Within r2SCAN meta-GGA, the (11-20) surface of BaNiSn2 in R-3m (4.3 Å film) is found to have a nearest-neighbor distance averaged over all atoms of 2.826 Å, a distance between the top and bottom atomic planes of the slab of 2.415 Å and a minimum interatomic distance of 2.554 Å.

Within DFT (PBEsol), the neutral tellurium vacancy (site 1 of 2) in CsCrTe2 in R3m, rhombohedral (28-atom supercell, referenced to the pure elements) is found to have a defect formation enthalpy ΔHf of 2.37 eV.